Calculated properties

Crystal	Symmetry	System	Theory	γ_surf [J/m²]
MgZn2O3	Imm2, No. 44	(100) facet, top layer MgZn2O3, then MgZn2O3	r²SCAN	1.28
LaCu2	P6/mmm, No. 191	(10-11) facet, top layer Cu, then La	r²SCAN	0.98
Ta5S8	C2/m, No. 12	(001) facet, top layer TaS, then S	r2SCAN+rVV10	1.41
ruthenarsenite (ruthenium monoarsenide)	-	(001) facet, top layer As, then Ru	r²SCAN	1.54
stibnite Sb2S3	Pnma	(100) surface, ending in S over Sb	r2SCAN+rVV10	0.23
silver metasilicate (Ag2SiO3)	P212121, No. 19	(010) facet, top layer Ag, then O and AgSi	r²SCAN	0.82
Nb5S2	I4/mmm, No. 139	(001) facet, top layer S, then Nb	r2SCAN+rVV10	0.36
perovskite LiNiH3	-	(110) facet, top layer a half-occupied layer of H, then LiNiH	r²SCAN	1.08
palladium(IV) oxide (PdO2)	Pnnm, No. 58	(100) facet, top layer O, then Pd	r²SCAN	1.60
Y3CuSnS7	P63	(11-20) surface, ending in half a plane of Cu2Sn2S2 over YS2	r²SCAN	0.83
LaAsS	Pnma, No. 62	(101) facet, top layer S (out of LaS), then La (out of LaS) and 2 As	r²SCAN	0.88
β-CrPO4	Cmcm	(112) surface, ending in O over O	r2SCAN+U	1.07